First-principles data

formula	symmetry	case	theory	remark	surface energy γ [J/m^2]
tetragonal LuPb₂	I4/mmm, no. 139	(1 1 0) face, d_slab = 10.9 Å	r2SCAN+SOC	-	0.61
tetragonal LaNiGe	P4/nmm, no. 129	(1 0 0) face, d_slab = 6.3 Å	mBEEF	doubtful: it includes the strain energy of another functional's geometry	1.02